| formula | symmetry | method | result |
|---|---|---|---|
| La3PtAg | C2/m | r²SCAN | nearest neighbours (Ag–Ag) 2.86 Å; nearest neighbours (La–Pt) 2.90 Å; nearest neighbours (La–Ag) 3.10 Å |
| calcium manganese silicide CaMnSi | P4/nmm | r²SCAN+rVV10 | nearest neighbours (Mn–Si) 2.56 Å; nearest neighbours (Ca–Si) 3.08 Å |
| intermetallic La4PdZn | P4/mcc | r²SCAN | nearest neighbours (La–Pd) 3.16 Å; nearest neighbours (La–Zn) 3.23 Å |
| neodymium iron silicide NdFeSi | P4/nmm | r²SCAN | nearest neighbours (Fe–Si) 2.42 Å; nearest neighbours (Nd–Fe) 3.03 Å |
| lithium tungsten oxide Li2W2O7 | P-1 | r²SCAN | nearest neighbours (W–O) 1.73 Å; nearest neighbours (Li–O) 1.91 Å |
| TlTa(AsO4)2 | P-3m1 | r²SCAN | nearest neighbours (As–O) 1.62 Å; nearest neighbours (Ta–O) 1.96 Å; nearest neighbours (Tl–O) 3.18 Å |
| Zr5Ge2Si2 | Cmce | r²SCAN | nearest neighbours (Si–Si) 2.49 Å; nearest neighbours (Zr–Si) 2.77 Å; nearest neighbours (Zr–Ge) 2.78 Å |
| scandium gallium oxide Sc6Ga2O | Fm-3m | r²SCAN | nearest neighbours (Sc–O) 2.20 Å; nearest neighbours (Sc–Ga) 3.09 Å |
| intermetallic LaCuAl11 | C2/m | r²SCAN | nearest neighbours (Cu–Al) 2.57 Å; nearest neighbours (Al–Al) 2.62 Å; nearest neighbours (La–Al) 3.29 Å |
| CH4N6 | P21/c | r²SCAN+rVV10 | nearest neighbours (H–N) 1.02 Å; nearest neighbours (N–N) 1.28 Å; nearest neighbours (C–N) 1.34 Å |
| magnesium nickel cobalt oxide Mg6NiCoO8 | P4/mmm | r²SCAN+U | nearest neighbours (Ni–O) 2.08 Å; nearest neighbours (Mg–O) 2.09 Å; nearest neighbours (Co–O) 2.10 Å |
| nickel platinum silicide Ni2PtSi | Fmmm | r²SCAN | nearest neighbours (Ni–Si) 2.31 Å; nearest neighbours (Pt–Si) 2.45 Å |